A substitutional Cl impurity at the O site (Cl_O) in Nb2O5 (P1, no. 1) (1a position with (x, y, z) = (0.62, 0.4, 0.85)) was studied in r2SCAN with HSE06 band edges (remark: further charges may be stable), where its spectral width of the emission at T = 300 K (h⁺ capture, initial q = 0) equals 0.55 eV.